Calculated properties

According to VASP (PBEsol with hybrid band edges), (P, S)-codoped ZnTe (10^18.9 and 10^17.5 cm⁻³, respectively) grown at 900 °C and an anion share of 0.5 has a log10 of the holes per cm³ of 18.90, a log10 of the compensating charge per cm³ of 16.27 and a supersaturation of -0.0106 eV.
At the VASP (PBEsol) level, Be-doped BP (10^20.37 cm⁻³) grown at 1100 °C with an anion share of 0.35 shows a log10 of the holes per cm³ of 20.37, an acceptor level of 0.0710 eV, a log10 of the solubility per cm³ of 19.74 and a supersaturation of 0.356 eV.
According to our DFT code (r2SCAN), Ag-doped SnSe (10^19.3 cm⁻³) grown at 650 °C with an anion share of 1 has a log10 of the holes per cm³ of 20.32, an acceptor level of 0.000865 eV, a log10 of the compensating charge per cm³ of 15.65 and a supersaturation of -0.159 eV.
According to VASP (PBEsol), CdTe, doped with 10^17 cm⁻³ Li, grown at 700 °C with anion share 0.1 has a log10 of the holes per cm³ of 14.73, a log10 of the compensating charge per cm³ of 16.95, a log10 of the solubility per cm³ of 20.89 and a supersaturation of -0.713 eV.
At the VASP (PBEsol with hybrid band edges) level, GaSb with 40% AlSb, doped with 10^17.3 cm⁻³ Be, grown at 450 °C with anion share 0.65 and 10^−3 bar of hydrogen, annealed at 350 °C shows a log10 of the holes per cm³ of 17.26, a log10 of the compensating charge per cm³ of 12.54 and a supersaturation of -0.473 eV.
According to VASP (PBEsol), Zn-doped GaAs (10^18.8 cm⁻³) grown at 900 °C with an anion share of 1 has a log10 of the holes per cm³ of 18.79, an acceptor level of 0.0212 eV, a log10 of the compensating charge per cm³ of 17.12 and a supersaturation of -0.947 eV.
At the DFT code (r2SCAN) level, Be-doped GaSb (10^18.85 cm⁻³) grown at 450 °C with an anion share of 0.5 shows a log10 of the holes per cm³ of 18.85 and a supersaturation of -0.420 eV.
At the DFT code (r2SCAN) level, Be-doped GaAs (10^17.8 cm⁻³) grown at 850 °C with an anion share of 1 shows a log10 of the holes per cm³ of 17.73, an acceptor level of 0.0202 eV, a log10 of the solubility per cm³ of 20.11 and a supersaturation of -0.966 eV.
According to VASP (PBEsol), Mg-doped GaAs (10^15.8 cm⁻³) grown at 875 °C with an anion share of 0.5 has a log10 of the holes per cm³ of 16.47, a log10 of the compensating charge per cm³ of 13.56 and a supersaturation of -1.12 eV.
According to our DFT code (r2SCAN), diamond (C) containing 10^20.1 B atoms/cm³ after growth at 1700 °C has a log10 of the holes per cm³ of 20.10 and a supersaturation of -0.148 eV.
According to our DFT code (r2SCAN), 3C-SiC, doped with 10^19.2 cm⁻³ B, grown at 1600 °C with anion share 1 has a log10 of the holes per cm³ of 18.88, an acceptor level of 0.112 eV and a supersaturation of 0.213 eV.
According to our DFT code (r2SCAN), GaAs with 40% AlAs, doped with 10^18 cm⁻³ Zn, grown at 650 °C with anion share 0.3 has a log10 of the holes per cm³ of 17.84 and a supersaturation of -0.577 eV.
According to VASP (PBEsol with hybrid band edges), ZnSe, doped with 10^16.89 cm⁻³ Li, grown at 1000 °C with anion share 0.9 has a log10 of the holes per cm³ of 16.73, a log10 of the compensating charge per cm³ of 16.01 and a supersaturation of -0.952 eV.
At the VASP (PBEsol) level, Si, doped with 10^17.3 cm⁻³ Ga and 10^16 cm⁻³ P, grown at 1100 °C with 10^−4 bar of hydrogen, annealed at 600 °C shows a log10 of the holes per cm³ of 17.24, an acceptor level of 0.0362 eV, a log10 of the solubility per cm³ of 20.22 and a supersaturation of -1.04 eV.
At the DFT code (r2SCAN) level, N-doped GaSe (10^16.55 cm⁻³) grown at 900 °C with an anion share of 1 shows a log10 of the holes per cm³ of 15.72, a log10 of the compensating charge per cm³ of 14, a log10 of the solubility per cm³ of 15.14 and a supersaturation of 0.331 eV.
At the VASP (PBEsol with hybrid band edges) level, Si, doped with 10^19.4 cm⁻³ B, grown at 1000 °C shows a log10 of the holes per cm³ of 19.40, a log10 of the solubility per cm³ of 19.59 and a supersaturation of -0.0885 eV.
According to VASP (PBEsol with hybrid band edges), Ag-doped SnS (10^15 cm⁻³) grown at 700 °C with an anion share of 1 has a log10 of the holes per cm³ of 19.87, an acceptor level of 0.00140 eV, a log10 of the compensating charge per cm³ of 14.64 and a supersaturation of -0.957 eV.
According to VASP (PBEsol with hybrid band edges), BAs, doped with 10^18.8 cm⁻³ Be, grown at 1400 °C with anion share 0.5 has a log10 of the holes per cm³ of 18.80, an acceptor level of 0.0474 eV, a log10 of the compensating charge per cm³ of 13.91, a log10 of the solubility per cm³ of 20.10 and a supersaturation of -0.819 eV.
According to VASP (PBEsol with hybrid band edges), SnS, doped with 10^19.95 cm⁻³ Na and 10^19.8 cm⁻³ Sb, grown at 375 °C with anion share 1 has a log10 of the holes per cm³ of 19.42, an acceptor level of 0.00140 eV, a log10 of the solubility per cm³ of 20.12 and a supersaturation of -0.0411 eV.
At the VASP (PBEsol) level, arsenic-doped ZnTe with a dopant concentration of 10^18.3 cm⁻³, annealed at 500 °C after growth at 1000 °C, an anion share of 0.45 and a hydrogen partial pressure of 10^−1 bar shows a log10 of the holes per cm³ of 18.88, an acceptor level of 0.0447 eV, a log10 of the solubility per cm³ of 20.29 and a supersaturation of -0.853 eV.
At the VASP (PBEsol with hybrid band edges) level, 10^20.33 cm⁻³ Ga-doped germanium grown at a temperature of 600 °C shows a log10 of the holes per cm³ of 20.33 and an acceptor level of 0.00817 eV.
According to HSE (33% exact exchange) defect energies in mass action, P-doped ZnTe (10^17.9 cm⁻³) grown at 700 °C with an anion share of 0.3 has a log10 of the holes per cm³ of 17.78 and a log10 of the compensating charge per cm³ of 13.61.
According to our DFT code (r2SCAN), silicon containing 10^17.3 Be atoms/cm³ and 10^16 P atoms/cm³, heat-treated at 600 °C following growth in a 10^−4 bar hydrogen ambient at 1100 °C has a log10 of the holes per cm³ of 17.22, a log10 of the solubility per cm³ of 16.89 and a supersaturation of 0.100 eV.
At the VASP (PBEsol) level, a solid solution of 43 mol% GaAs in GaSb, Zn-doped at a level of 10^19.9 cm⁻³, after growth at 500 °C with anion share 0.55 shows a log10 of the holes per cm³ of 19.90, a log10 of the compensating charge per cm³ of 12.3, a log10 of the solubility per cm³ of 20.52 and a supersaturation of -0.309 eV.
At the VASP (PBEsol) level, niobium-doped MoS₂ with a dopant concentration of 10^20.5 cm⁻³, annealed at 475 °C after growth at 1100 °C, an anion share of 0.8 and a hydrogen partial pressure of 10^−1.5 bar (remark: hydrogen from H2 or its compound with the anion, whichever gives it the lower chemical potential) shows a log10 of the holes per cm³ of 20.50, an acceptor level of 0.0980 eV, a log10 of the solubility per cm³ of 20.95 and a supersaturation of -0.343 eV.
According to VASP (PBEsol with hybrid band edges), GaAs–GaSb alloy (8% GaSb) doped with Zn to 10^19.35 cm⁻³, grown at 500 °C, anion share 0.6 and a hydrogen partial pressure of 10^−1 bar, with a post-growth anneal at 400 °C has a log10 of the holes per cm³ of 19.35, an acceptor level of 0.0214 eV, a log10 of the compensating charge per cm³ of 16.43 and a supersaturation of -0.0229 eV.
According to VASP (PBEsol), BP:C ([C] = 10^18 cm⁻³, growth temperature 1400 °C, anion share 0) has a log10 of the holes per cm³ of 17.86, a log10 of the compensating charge per cm³ of 16.11 and a supersaturation of -0.344 eV.
According to HSE06 defect energies in mass action, 4H-SiC, doped with 10^20.2 cm⁻³ Al, grown at 2000 °C with anion share 1 and 10^−1 bar of hydrogen, annealed at 1200 °C (remark: hydrogen from H2 or its compound with the anion, whichever gives it the lower chemical potential) has a log10 of the holes per cm³ of 19.21, a log10 of the compensating charge per cm³ of 17.4 and a supersaturation of 0.103 eV.
At the DFT code (r2SCAN) level, SnS, doped with 10^19.3 cm⁻³ Na, grown at 400 °C with anion share 1 shows a log10 of the holes per cm³ of 19.82, an acceptor level of 0.00141 eV, a log10 of the compensating charge per cm³ of 12.11 and a supersaturation of -0.249 eV.
At the VASP (PBEsol) level, Nb-doped MoSe₂ (10^20.7 cm⁻³) grown at 900 °C with an anion share of 0.8 shows a log10 of the holes per cm³ of 20.70, a log10 of the solubility per cm³ of 21.02 and a supersaturation of -0.208 eV.
According to HSE (33% exact exchange) defect energies in mass action, GaP with 30% GaAs, doped with 10^18 cm⁻³ Mg, grown at 1000 °C with anion share 0.9 and 10^−1 bar of hydrogen, annealed at 550 °C has a log10 of the holes per cm³ of 17.90 and a log10 of the compensating charge per cm³ of 16.5.
At the VASP (PBEsol) level, Zn-doped CuInSe₂ (10^18 cm⁻³) grown at 600 °C with an anion share of 1 and a Cu share of 1 shows a log10 of the holes per cm³ of 20.86, an acceptor level of 0.0386 eV, a log10 of the compensating charge per cm³ of 19.6 and a supersaturation of -0.628 eV.